Simulation summary

- tungsten silicide in I4/mmm, Cl trapped at a vacancy of W, Cl coordinated by 5 Si: r²SCAN shortest Cl-Si distance 2.07 Å, distance of Cl from the nearest ideal W site (a vacated one) 0.90 Å